Simulation summary

Calculations on SiH3 adlayer on Si-terminated TiSi2 (C54) (111) (slab area 1.36 × 10⁻¹⁴ cm² per cell) with RPBE//rev-vdW-DF2 (remark: not checked against measurements; lies above a mixture of thinner and denser layers in rev-vdW-DF2) yield a ΔE_f per adsorbate at 5.9 nm^-2 vs. SiH4(g) and H2(g), mean of 0.22 eV.

Calculations on SiH adsorbed on Rh(111) (slab area 1.01 × 10⁻¹⁴ cm² per cell) with rev-vdW-DF2 (remark: the surface itself rearranges) yield a ΔE_f per adsorbate at 11.9 nm^-2 vs. SiH4(g) and H2(g), mean of -1.52 eV.

Calculations on Br-adatom-covered HfSi(210) (Si-terminated, axes b < c < a) (slab area 1.07 × 10⁻¹⁴ cm² per cell) with r2SCAN+rVV10//rev-vdW-DF2 (remark: not checked against measurements) yield a ΔE_f per adsorbate at 0.9 nm^-2 vs. Br2(g), mean of -2.43 eV, a ΔE_f per adsorbate at 1.9 nm^-2 vs. Br2(g), mean of -2.41 eV, a ΔE_f per adsorbate at 2.8 nm^-2 vs. Br2(g), mean of -2.37 eV, a ΔE_f per adsorbate at 3.7 nm^-2 vs. Br2(g), mean of -2.35 eV, a ΔE_f per adsorbate at 5.6 nm^-2 vs. Br2(g), mean of -2.21 eV and a ΔE_f per adsorbate at 6.5 nm^-2 vs. Br2(g), mean of -2.14 eV.

With optB88-vdW//rev-vdW-DF2, we obtain for atomic Co adsorbed on Co/Si-terminated CoSi2(110) (slab area 1.21 × 10⁻¹⁴ cm² per cell) (remark: not checked against measurements) an E_f per adsorbate at 0.8 nm⁻² (average, referenced to bulk Co) of -1.07 eV, an E_f per adsorbate at 2.5 nm⁻² (average, referenced to bulk Co) of -1.07 eV, an E_f per adsorbate at 4.9 nm⁻² (average, referenced to bulk Co) of -0.93 eV and an E_f per adsorbate at 23.9 nm⁻² (average, referenced to bulk Co) of 0.23 eV.

Calculations on SiF adsorbed on Mo(321) (slab area 1.11 × 10⁻¹⁴ cm² per cell) with rev-vdW-DF2 yield an average formation energy per adsorbate at a coverage of 0.9 nm⁻², relative to gas-phase HF, SiH4 and H2 of -3.01 eV, an average formation energy per adsorbate at a coverage of 3.6 nm⁻², relative to gas-phase HF, SiH4 and H2 of -2.89 eV, an average formation energy per adsorbate at a coverage of 5.4 nm⁻², relative to gas-phase HF, SiH4 and H2 of -2.79 eV, an average formation energy per adsorbate at a coverage of 7.2 nm⁻², relative to gas-phase HF, SiH4 and H2 of -2.67 eV, an average formation energy per adsorbate at a coverage of 9.0 nm⁻², relative to gas-phase HF, SiH4 and H2 of -2.58 eV and an average formation energy per adsorbate at a coverage of 10.8 nm⁻², relative to gas-phase HF, SiH4 and H2 of -2.49 eV.

Calculations on TiN(100) slab with N/Ti termination and a CH3C adsorbate layer (slab area 1.07 × 10⁻¹⁴ cm² per cell) with RPBE//rev-vdW-DF2 (remark: not checked against measurements) yield a ΔE_f per adsorbate at 7.5 nm^-2 vs. CH4(g) and H2(g), mean of 3.96 eV, a ΔE_f per adsorbate at 8.4 nm^-2 vs. CH4(g) and H2(g), mean of 4.12 eV, a ΔE_f per adsorbate at 9.3 nm^-2 vs. CH4(g) and H2(g), mean of 4.30 eV and a ΔE_f per adsorbate at 11.2 nm^-2 vs. CH4(g) and H2(g), mean of 4.64 eV.

Calculations on an adlayer of atomic C on Si-terminated TaSi2(10-12) (1.53 nm² cell) with optB88-vdW//rev-vdW-DF2 (remark: not checked against measurements; the surface itself rearranges; lies above a mixture of thinner and denser layers in rev-vdW-DF2) yield a ΔE_f per adsorbate at 7.9 nm^-2 vs. CH4(g) and H2(g), mean of 2.01 eV and a ΔE_f per adsorbate at 9.8 nm^-2 vs. CH4(g) and H2(g), mean of 2.06 eV.

Calculations on CH3O-covered Si-terminated tetragonal WSi2(112) (slab area 1.24 × 10⁻¹⁴ cm² per cell) with rev-vdW-DF2 (remark: not checked against measurements) yield an average formation energy per adsorbate at a coverage of 0.8 nm⁻², relative to gas-phase CH4, H2O and H2 of -0.39 eV, an average formation energy per adsorbate at a coverage of 2.4 nm⁻², relative to gas-phase CH4, H2O and H2 of -0.37 eV and an average formation energy per adsorbate at a coverage of 4.8 nm⁻², relative to gas-phase CH4, H2O and H2 of -0.37 eV.

With rev-vdW-DF2, we obtain for a layer of adsorbed P atoms on Mo/Si-terminated tetragonal MoSi2(110) (slab area 1.25 × 10⁻¹⁴ cm² per cell) (remark: not checked against measurements; at best metastable in rev-vdW-DF2) a ΔE_f per adsorbate at 16.8 nm^-2 vs. PH3(g) and H2(g), mean of -0.39 eV.

Calculations on atomic C adlayer on Al-terminated Al3Ti(110) (slab area 1.4 × 10⁻¹⁴ cm² per cell) with rev-vdW-DF2 (remark: not checked against measurements; the surface itself rearranges; at best metastable in rev-vdW-DF2; lies above a mixture of thinner and denser layers in rev-vdW-DF2) yield a ΔE_f per adsorbate at 6.4 nm^-2 vs. CH4(g) and H2(g), mean of 1.90 eV.

Calculations on adsorbed layer of Sc atoms on Al/Sc-terminated Al3Sc(111) (slab area 1.16 × 10⁻¹⁴ cm² per cell) with RPBE//rev-vdW-DF2 (remark: not checked against measurements) yield an E_f per adsorbate at 0.9 nm⁻² (average, referenced to bulk Sc) of 0.41 eV, an E_f per adsorbate at 8.6 nm⁻² (average, referenced to bulk Sc) of 0.03 eV, an E_f per adsorbate at 10.3 nm⁻² (average, referenced to bulk Sc) of 0.02 eV, an E_f per adsorbate at 11.2 nm⁻² (average, referenced to bulk Sc) of 0.10 eV and an E_f per adsorbate at 13.8 nm⁻² (average, referenced to bulk Sc) of 0.34 eV.

With r2SCAN+rVV10//rev-vdW-DF2, we obtain for atomic H adlayer on Al/Ni-terminated NiAl(110) (slab area 0.94 × 10⁻¹⁴ cm² per cell) (remark: not checked against measurements; the surface itself rearranges) a ΔE_f per adsorbate at 21.3 nm^-2 vs. H2(g), mean of -0.08 eV and a ΔE_f per adsorbate at 23.4 nm^-2 vs. H2(g), mean of -0.02 eV.

With optB88-vdW//rev-vdW-DF2, we obtain for atomic oxygen adsorbed as a layer on Cu(111) (slab area 0.9 × 10⁻¹⁴ cm² per cell) (remark: the surface itself rearranges; at best metastable in rev-vdW-DF2; may be far too high, as forms that rebuild the surface were set aside) a ΔE_f per adsorbate at 10.0 nm^-2 vs. O2(g), mean of -1.44 eV and a ΔE_f per adsorbate at 13.3 nm^-2 vs. O2(g), mean of -0.59 eV.

With r2SCAN+rVV10//rev-vdW-DF2, we obtain for NiSi(111) slab with Ni/Si termination and a CH2CHCH2 adsorbate layer (slab area 1.16 × 10⁻¹⁴ cm² per cell) (remark: not checked against measurements) a ΔE_f per adsorbate at 0.9 nm^-2 vs. CH4(g) and H2(g), mean of 1.22 eV, a ΔE_f per adsorbate at 1.7 nm^-2 vs. CH4(g) and H2(g), mean of 1.27 eV, a ΔE_f per adsorbate at 2.6 nm^-2 vs. CH4(g) and H2(g), mean of 1.32 eV, a ΔE_f per adsorbate at 3.5 nm^-2 vs. CH4(g) and H2(g), mean of 1.96 eV and a ΔE_f per adsorbate at 5.2 nm^-2 vs. CH4(g) and H2(g), mean of 2.59 eV.

Calculations on an adlayer of MoCp on Mo/N-terminated β-Mo2N(001) (slab area 1.08 × 10⁻¹⁴ cm² per cell) with r2SCAN+rVV10//rev-vdW-DF2 (remark: not checked against measurements; lies above a mixture of thinner and denser layers in rev-vdW-DF2) yield a mean formation energy per adsorbate at 1.9 per nm², against Mo(s), CH4(g) and H2(g) of 5.40 eV.

With rev-vdW-DF2, we obtain for C adlayer on CsCl-type RuSi (110) with a mixed Ru–Si termination (slab area 0.97 × 10⁻¹⁴ cm² per cell) (remark: not checked against measurements; the surface itself rearranges; at best metastable in rev-vdW-DF2) a ΔE_f per adsorbate at 14.4 nm^-2 vs. CH4(g) and H2(g), mean of 2.74 eV.

Calculations on SiH adlayer on the Si-terminated NbSi2 (10-12) facet (slab area 1.53 × 10⁻¹⁴ cm² per cell) with RPBE//rev-vdW-DF2 (remark: not checked against measurements; the surface itself rearranges) yield a ΔE_f per adsorbate at 11.7 nm^-2 vs. SiH4(g) and H2(g), mean of 0.00 eV, a ΔE_f per adsorbate at 13.7 nm^-2 vs. SiH4(g) and H2(g), mean of 0.14 eV and a ΔE_f per adsorbate at 14.3 nm^-2 vs. SiH4(g) and H2(g), mean of 0.20 eV.

With optB88-vdW//rev-vdW-DF2, we obtain for a surface-bound SiH3 layer on (010)-oriented ScSi with scandium–silicon termination (unit cell with c < a < b) (slab area 1.16 × 10⁻¹⁴ cm² per cell) (remark: not checked against measurements; at best metastable in rev-vdW-DF2) a ΔE_f per adsorbate at 8.6 nm^-2 vs. SiH4(g) and H2(g), mean of -0.29 eV.

With RPBE//rev-vdW-DF2, we obtain for the CHC adlayer on the Si-terminated ZrSi2(021) surface (c < a < b) (slab area 0.92 × 10⁻¹⁴ cm² per cell) (remark: not checked against measurements; the surface itself rearranges) a ΔE_f per adsorbate at 9.8 nm^-2 vs. CH4(g) and H2(g), mean of 3.87 eV and a ΔE_f per adsorbate at 12.0 nm^-2 vs. CH4(g) and H2(g), mean of 4.13 eV.

Calculations on an adlayer of atomic I on Si-terminated TiSi(210) (axes b < c < a) (0.97 nm² cell) with r2SCAN+rVV10//rev-vdW-DF2 (remark: not checked against measurements) yield a ΔE_f per adsorbate at 1.0 nm^-2 vs. I2(g), mean of -1.65 eV, a ΔE_f per adsorbate at 3.1 nm^-2 vs. I2(g), mean of -1.70 eV, a ΔE_f per adsorbate at 4.1 nm^-2 vs. I2(g), mean of -1.72 eV, a ΔE_f per adsorbate at 5.1 nm^-2 vs. I2(g), mean of -1.63 eV, a ΔE_f per adsorbate at 6.2 nm^-2 vs. I2(g), mean of -1.57 eV and a ΔE_f per adsorbate at 7.2 nm^-2 vs. I2(g), mean of -1.52 eV.

Calculations on CoAl(110) slab with Al/Co termination and a NH adsorbate layer (slab area 0.91 × 10⁻¹⁴ cm² per cell) with r2SCAN+rVV10//rev-vdW-DF2 (remark: not checked against measurements; the energy of spin polarization is rev-vdW-DF2's; the program warned about an electronic state; the slab's lower magnetic state isn't used) yield a ΔE_f per adsorbate at 11.0 nm^-2 vs. NH3(g) and H2(g), mean of -0.39 eV.

With RPBE//rev-vdW-DF2, we obtain for a layer of adsorbed N(CH3)2 on the Al-terminated γ-TiAl(110) slab (slab area 1.37 × 10⁻¹⁴ cm² per cell) (remark: not checked against measurements; the surface itself rearranges) an average formation energy per adsorbate at a coverage of 6.6 nm⁻², relative to gas-phase CH4, NH3 and H2 of 3.19 eV.

Calculations on NH adsorbed on Ru(10-11) (slab area 0.93 × 10⁻¹⁴ cm² per cell) with RPBE//rev-vdW-DF2 yield a ΔE_f per adsorbate at 1.1 nm^-2 vs. NH3(g) and H2(g), mean of -0.41 eV, a ΔE_f per adsorbate at 4.3 nm^-2 vs. NH3(g) and H2(g), mean of -0.32 eV, a ΔE_f per adsorbate at 7.6 nm^-2 vs. NH3(g) and H2(g), mean of -0.20 eV, a ΔE_f per adsorbate at 9.7 nm^-2 vs. NH3(g) and H2(g), mean of -0.01 eV, a ΔE_f per adsorbate at 10.8 nm^-2 vs. NH3(g) and H2(g), mean of 0.10 eV and a ΔE_f per adsorbate at 11.9 nm^-2 vs. NH3(g) and H2(g), mean of 0.28 eV.

Calculations on atomic C adlayer on Si-terminated Mo5Si3(110) (slab area 1.01 × 10⁻¹⁴ cm² per cell) with rev-vdW-DF2 (remark: not checked against measurements) yield a ΔE_f per adsorbate at 1.0 nm^-2 vs. CH4(g) and H2(g), mean of 2.12 eV.

With r2SCAN+rVV10//rev-vdW-DF2, we obtain for SiCl adsorbed on W(110) (slab area 1.14 × 10⁻¹⁴ cm² per cell) (remark: a forced packing, past saturation) an average formation energy per adsorbate at a coverage of 12.3 nm⁻², relative to gas-phase SiH4, HCl and H2 of -1.68 eV and an average formation energy per adsorbate at a coverage of 14.1 nm⁻², relative to gas-phase SiH4, HCl and H2 of -0.90 eV.

With RPBE//rev-vdW-DF2, we obtain for OH adsorbed on Pt(111) (slab area 1.29 × 10⁻¹⁴ cm² per cell) a ΔE_f per adsorbate at 0.8 nm^-2 vs. H2O(g) and H2(g), mean of 1.13 eV, a ΔE_f per adsorbate at 2.3 nm^-2 vs. H2O(g) and H2(g), mean of 0.92 eV, a ΔE_f per adsorbate at 9.3 nm^-2 vs. H2O(g) and H2(g), mean of 0.92 eV, a ΔE_f per adsorbate at 11.7 nm^-2 vs. H2O(g) and H2(g), mean of 0.97 eV, a ΔE_f per adsorbate at 14.8 nm^-2 vs. H2O(g) and H2(g), mean of 1.02 eV and a ΔE_f per adsorbate at 16.3 nm^-2 vs. H2O(g) and H2(g), mean of 1.23 eV.

Calculations on atomic oxygen adsorbed as a layer on Ir(211) (slab area 1.09 × 10⁻¹⁴ cm² per cell) with RPBE//rev-vdW-DF2 yield a ΔE_f per adsorbate at 14.6 nm^-2 vs. O2(g), mean of -1.05 eV and a ΔE_f per adsorbate at 16.4 nm^-2 vs. O2(g), mean of -0.97 eV.

With RPBE//rev-vdW-DF2, we obtain for an adlayer of RhCp on Si-terminated MnP-type RhSi(011) (axes b < a < c) (slab area 1.58 × 10⁻¹⁴ cm² per cell) (remark: not checked against measurements) a mean formation energy per adsorbate at 0.6 per nm², against Rh(s), CH4(g) and H2(g) of 5.38 eV, a mean formation energy per adsorbate at 1.3 per nm², against Rh(s), CH4(g) and H2(g) of 5.45 eV, a mean formation energy per adsorbate at 1.9 per nm², against Rh(s), CH4(g) and H2(g) of 5.48 eV, a mean formation energy per adsorbate at 2.5 per nm², against Rh(s), CH4(g) and H2(g) of 5.52 eV, a mean formation energy per adsorbate at 3.2 per nm², against Rh(s), CH4(g) and H2(g) of 6.03 eV and a mean formation energy per adsorbate at 3.8 per nm², against Rh(s), CH4(g) and H2(g) of 6.48 eV.

With optB88-vdW//rev-vdW-DF2, we obtain for an adlayer of OH on Co(0001) (0.85 nm² cell) (remark: not checked against measurements) a ΔE_f per adsorbate at 1.2 nm^-2 vs. H2O(g) and H2(g), mean of -0.61 eV, a ΔE_f per adsorbate at 4.7 nm^-2 vs. H2O(g) and H2(g), mean of -0.49 eV, a ΔE_f per adsorbate at 7.1 nm^-2 vs. H2O(g) and H2(g), mean of -0.44 eV and a ΔE_f per adsorbate at 9.4 nm^-2 vs. H2O(g) and H2(g), mean of -0.41 eV.

With RPBE//rev-vdW-DF2, we obtain for a cyclopentadienyl (Cp) adlayer on Al/Rh-terminated RhAl(110) (slab area 1.77 × 10⁻¹⁴ cm² per cell) (remark: not checked against measurements; a forced packing, past saturation) a ΔE_f per adsorbate at 4.5 nm^-2 vs. CH4(g) and H2(g), mean of 7.52 eV.

With RPBE//rev-vdW-DF2, we obtain for atomic Cl adlayer on Hf/N-terminated HfN(100) (slab area 1.03 × 10⁻¹⁴ cm² per cell) (remark: not checked against measurements; the program warned about an electronic state) a ΔE_f per adsorbate at 1.0 nm^-2 vs. Cl2(g), mean of -3.17 eV, a ΔE_f per adsorbate at 1.9 nm^-2 vs. Cl2(g), mean of -3.11 eV, a ΔE_f per adsorbate at 3.9 nm^-2 vs. Cl2(g), mean of -2.98 eV, a ΔE_f per adsorbate at 4.9 nm^-2 vs. Cl2(g), mean of -2.94 eV, a ΔE_f per adsorbate at 6.8 nm^-2 vs. Cl2(g), mean of -2.67 eV and a ΔE_f per adsorbate at 7.8 nm^-2 vs. Cl2(g), mean of -2.63 eV.